First-principles data

crystal	system	method	result
cubic rocksalt (B1) GaN with zinc and molybdenum substituting 12.5% and 4.17% of the cations, respectively	no applied stress, one SQS realization with cell contents Ga40Zn6Mo2N48	r2SCAN+rVV10	effective coordination number of Ga 5.8; mean bond length of Ga 2.103 Å; effective coordination number of Zn 5.8; mean bond length of Zn 2.181 Å; effective coordination number of Mo 4.6; mean bond length of Mo 1.962 Å
alpha-quartz SiO2	carbon substituting for oxygen adjacent to germanium substituting for silicon, charge -1, spin 1/2, about C1 symmetry, nucleus: O with 1 Si at 1.60 Å and 1 Ge at 1.78 Å, 2.93 Å from the atom with the most spin	r2SCAN on HSE06 geometries	quadrupole coupling eQVzz/h of ¹⁷O -5.10 MHz; net spin on the atom (in its Voronoi cell) 0.012 electrons